The reaction O-H* + SiMe3Cl → O-SiMe2Cl* + CH4 (first ligand exchange) on α-cristobalite SiO2(101) with 4.9 single silanols per nm² (1.63 nm² cell) was studied in HSE06-D3(BJ)//r2SCAN+rVV10 (remark: r2SCAN+rVV10 missed its lab check on barriers; a lower path may exist; other bonds change too), where its E$_a$ from the adsorbed state equals 1.95 eV, its apparent barrier referenced to separated reactants equals 1.33 eV, its reverse barrier from the adsorbed products equals 3.00 eV and its energetic span of the reaction path, desorption included (largest rise from any state to a later one) equals 1.95 eV.

Within r2SCAN+rVV10, the reaction Si (second layer) + Ge (top layer) → Si (top layer) + Ge (second layer) (direct exchange between the top two layers; the two bonded atoms swap places directly, with no adatom or vacancy to help) on otherwise bare Si(001)-2×1 surface with a full top layer of Ge atoms (2.36 nm² surface cell) (remark: not checked against measurements) is found to have a ΔE‡ of 1.80 eV, a reverse barrier of 1.46 eV and a ΔE‡_overall, largest rise from any state to a subsequent one of 1.80 eV.

Within ωB97M-V//r2SCAN+rVV10, the reaction OH* + aniline → NHPh* + H2O on amorphous HfO2 with 6.7 OH per nm² (1.19 nm² cell) (remark: r2SCAN+rVV10 missed its lab check on barriers; one patch of a glass that a learned potential made) is found to have an activation barrier relative to the adsorbed state of 1.20 eV and a transition-state energy referenced to the reactants at infinite separation of -0.29 eV.

The etch step *AlF2 + HF(g) → *AlF2-F + H (on 1 N) (HF splitting its H-F bond) on AlN(0001), with three F for every four top Al atoms (1.00 nm² surface cell) was studied in RPBE//r2SCAN+rVV10 (remark: not checked against measurements; the polar slab has an unscreened field), where its E$_a$ (from the adsorbed state) equals 1.34 eV and its ΔE‡ measured from the separated reactants equals 0.27 eV.

The reaction GeH2(g) + Cl* → GeH2Cl* (insertion in a surface bond) at a surface Si atom on Cl-covered Si(110) (1.25 nm² cell) was studied in HSE06-D3(BJ)//r2SCAN+rVV10 (remark: not checked against measurements; includes the strain of a crowded layer), where its E$_a$ from the adsorbed state equals 0.51 eV, its apparent barrier referenced to separated reactants equals 0.05 eV, its reverse barrier equals 0.42 eV and its ΔE‡_overall, largest rise from any state to a subsequent one equals 0.51 eV.

Within r2SCAN+rVV10, the reaction Ti-O + H2O → Ti-OH + H-O of one molecule with one Ti-O bond in amorphous TiSi2O6 (at the bond with the lowest transition state found) (remark: barely checked against measurements; a learned potential made the glass; probably about 0.2 eV too low, to judge by coupled cluster on molecules; the search is unsure in glasses with a metal) is found to have a transition-state energy above the molecule's lowest state beside the bond of 0.51 eV.

The etch step (*N)2SiF2 + Cl2(g) → (*N)SiClF2 + *NCl (Cl2 breaking the Si-N back bond; once the site has reacted with 1 HF; the site also has a dative bond to *NH2) on β-Si3N4(0001) with 6.0 NH2 and 6.0 NH per nm² (1.50 nm² cell) was studied in rev-vdW-DF2//r2SCAN+rVV10 (remark: r2SCAN+rVV10 missed its lab check on barriers; a higher saddle may lie on the way; a lower path may exist), where its E$_a$ from the adsorbed state equals 1.46 eV, its energy of the TS referenced to the separated reactants equals 0.87 eV, its barrier for the reverse step, starting from an intermediate equals 0.87 eV and its max_(i<j) (E$_j$ − E$_i$) along the reaction path equals 1.46 eV.

The reaction SiCl2(g) + H* → SiHCl2* (insertion in a surface bond) at a surface Si atom on H-terminated Si$_{0.75}$Ge$_{0.25}$(001)-(2×1), pseudomorphically strained to Si (−1.0%) (2.36 nm² surface cell) was studied in ωB97M-V//r2SCAN+rVV10 (remark: not checked against measurements; one random arrangement of the alloy), where its E$_a$ from the adsorbed state equals 0.84 eV, its apparent barrier referenced to separated reactants equals 0.28 eV, its reverse barrier equals 2.07 eV and its ΔE‡_overall, largest rise from any state to a subsequent one equals 0.84 eV.

Within r2SCAN+rVV10, the reaction Si2H6(g) + H* → SiH3* + SiH4(g) (exchange with a surface group; the two bonds swap partners) at a surface Ge atom on H-covered Ge(001)-2×1 (2.56 nm² surface cell) (remark: not checked against measurements) is found to have an E$_a$ from the adsorbed state of 2.22 eV, an apparent barrier referenced to separated reactants of 1.85 eV, a reverse barrier from the adsorbed products of 2.45 eV and an energetic span of the reaction path, desorption included (largest rise from any state to a later one) of 2.22 eV.

Within r2SCAN+rVV10, the reaction O-H* + MoOCl4 → O-MoCl4(OH)* on amorphous WO$_3$ with 4.1 × 10¹⁴ OH/cm² (model of W native oxide) (1.46 nm² supercell) (remark: this method missed its lab check on barriers; one patch of a glass that a learned potential made; other bonds change too; the saddle may be that of another motion) is found to have an activation barrier relative to the adsorbed state of 0.97 eV and a transition-state energy referenced to the reactants at infinite separation of -0.01 eV.

Within HSE06-D3(BJ)//r2SCAN+rVV10 with a ωB97M-V cluster correction, the reaction C (second layer) + Si (top layer) → C (top layer) + Si (second layer) (direct exchange between the top two layers; the two bonded atoms swap places directly, with no adatom or vacancy to help) on Si(001)-(2×1):H at an in-plane strain of −3.0% (2.22 nm² surface cell) (remark: not checked against measurements) is found to have a ΔE‡ of 3.40 eV and a reverse barrier of 3.52 eV.

Within rev-vdW-DF2//r2SCAN+rVV10, the reaction MoO2Cl2 → MoO2Cl* + Cl* (dissociative adsorption) on bare Au(111) (1.16 nm² cell) (remark: r2SCAN+rVV10 missed its lab check on barriers; a higher saddle may lie on the way; the saddle covers only a later part of the step) is found to have an E$_a$ from the adsorbed state of 0.39 eV, an apparent barrier referenced to separated reactants of -0.03 eV, a reverse barrier of 0.06 eV and a ΔE‡_overall, largest rise from any state to a subsequent one of 0.39 eV.

The reaction O-H* + MoOF4 → O-MoOF3* + HF on amorphous MoO$_3$ surface bearing 4.1 OH groups per square nanometer, a model of the native oxide on Mo metal (1.46 nm² supercell) was studied in ωB97M-V//r2SCAN+rVV10 (remark: r2SCAN+rVV10 missed its lab check on barriers; a lower path may exist; from a constrained structure, not a true saddle; one patch of a glass that a learned potential made), where its activation barrier relative to the adsorbed state equals 0.79 eV and its transition-state energy referenced to the reactants at infinite separation equals -0.13 eV.

The reaction triazole → C2H2N3* + H* (by N-H scission; triazole = 1,2,4-triazole) on bare W(110) slab (1.13 nm² supercell) was studied in optB88-vdW//r2SCAN+rVV10 (remark: r2SCAN+rVV10 missed its lab check on barriers), where its activation barrier relative to the adsorbed state equals 1.20 eV and its transition-state energy referenced to the reactants at infinite separation equals -0.84 eV.

The etch step *TiCl + HCl(g) → *TiCl-Cl + H (on 1 O) (HCl splitting its H-Cl bond; once the site has reacted with 1 HCl) on bare anatase TiO2(101) (1.16 nm² cell) was studied in rev-vdW-DF2//r2SCAN+rVV10 (remark: not checked against measurements; a higher saddle may lie on the way; the saddle covers only a later part of the step), where its E$_a$ from the adsorbed state equals 0.12 eV and its energy of the TS referenced to the separated reactants equals -0.51 eV.

Within r2SCAN+rVV10, the reaction O-H* + Si(nPr)(OMe)3 → O-Si(nPr)(OMe)2* + MeOH (Si(nPr)(OMe)3 = trimethoxy(propyl)silane) on hydroxylated monoclinic ZrO2(-111), with 4.5 bridging OH per nm² (1.33 nm² cell) (remark: this method missed its lab check on barriers; includes a rearrangement of the surface) is found to have an activation barrier relative to the adsorbed state of 0.53 eV.

The reaction HexSH → C6H13S* + H* (by S-H scission, on the surface's metal atoms; HexSH = hexanethiol) on bare TiN(100) surface (1.16 nm² supercell) was studied in RPBE//r2SCAN+rVV10 (remark: r2SCAN+rVV10 missed its lab check on barriers; a structure isn't fully relaxed; crowded by its periodic images), where its activation barrier relative to the adsorbed state equals 0.79 eV and its transition-state energy referenced to the reactants at infinite separation equals 1.10 eV.

Within r2SCAN+rVV10, the reaction C4H9S* + H2 → BuSH + H* at a full inhibitor layer of butanethiol (bound by BuSH + OH* → C4H9S* + H2O; 3.1 per nm²) on a-Ta$_2$O$_5$ with an OH site density of 4.7 sites/nm² (1.27 nm² supercell) (remark: this method missed its lab check on layers' densities and losses; one patch of a glass that a learned potential made; the slab has a lower form) is found to have an activation barrier relative to the adsorbed state of 1.19 eV, a transition-state energy referenced to the reactants at infinite separation of 1.13 eV, a reaction energy with the products still adsorbed, referenced to the separated reactants of 0.73 eV, a net reaction energy with reactants and products at infinite separation of 1.56 eV and a desorption energy of the gaseous by-product of 0.83 eV.

Within r2SCAN on r2SCAN+rVV10 geometries, the reaction P=O + H2O → P(OH)-OH of one molecule with one P=O bond in borophosphosilicate glass (BPSG) with 3 B and 2 P atoms per 14 Si atoms (Si$_{28}$B$_6$P$_4$O$_{75}$ cell) (single site picked for low TS energy, d(P=O) = 1.45 Å, attacked P coordination 4 O, double-bond O coordination 1 P) (remark: barely checked against measurements; the glass is a bond-switching model; other bonds change too; probably about 0.2 eV too low, to judge by coupled cluster on molecules; the highest of 2 saddles; includes the molecule's move from another atom, where it may react more easily; a higher saddle may lie on the way) is found to have a transition-state energy above the molecule's lowest state beside the bond of 0.67 eV.

The reaction Si-C + HCl → Si-Cl + H-C of one molecule with one Si-C bond in hydrogenated amorphous silicon carbonitride (SiCN:H) with 39% H (modelled as Si36N22C28H54) (at the bond with the lowest transition state found) was studied in rev-vdW-DF2 on r2SCAN+rVV10 geometries (remark: barely checked against measurements; the glass is a bond-switching model; probably about 0.2 eV too low, to judge by coupled cluster on molecules; the molecule may have easier ways to react), where its transition-state energy above the molecule's lowest state beside the bond equals 0.29 eV.

The reaction Ga (adatom) + Si (top layer) → Ga (top layer) + Si (adatom) (an adatom's exchange into the top layer) on bare Si(001)-(2×1) surface, biaxial strain +3.0% (2.51 nm² surface cell) was studied in r2SCAN+rVV10 (remark: not checked against measurements; a bare dimer is flat rather than buckled in some state; on this stretched face a flat dimer may be lower), where its ΔE‡ equals 1.48 eV and its reverse barrier equals 1.54 eV.

The reaction O-H* + HfCp2Cl2 → O-Hf(C5H5)Cl2* + CpH (HfCp2Cl2 = dichlorobis(cyclopentadienyl)hafnium) on a-Al$_2$O$_3$ with an OH site density of 7.2 sites/nm² (1.11 nm² supercell) was studied in HSE06-D3(BJ)//r2SCAN+rVV10 (remark: r2SCAN+rVV10 missed its lab check on barriers; one patch of a glass that a learned potential made; the slab has a lower form), where its activation barrier relative to the adsorbed state equals 1.01 eV and its transition-state energy referenced to the reactants at infinite separation equals -0.52 eV.

Within rev-vdW-DF2//r2SCAN+rVV10, the reaction MoCl5 → MoCl4* + Cl* at a full inhibitor layer of (dimethylamino)trimethylsilane (bound by SiMe3(NMe2) → SiC5H14N* + ½ H2; 1.8 per nm²), less one molecule per cell, on bare Pt(111) slab (1.67 nm² supercell) (remark: not checked against measurements; an unconfirmed saddle; its electronic state is in doubt) is found to have an activation barrier relative to the adsorbed state of 0.19 eV.

Within r2SCAN+rVV10, the reaction Et* → CH2=CH2* + H* (ligand's decomposition on a metal; following C2H6 → Et* + H) on uncovered Ru(0001) surface (1.01 nm² surface cell) is found to have a ΔE‡ of 0.20 eV and a reverse barrier of 0.48 eV.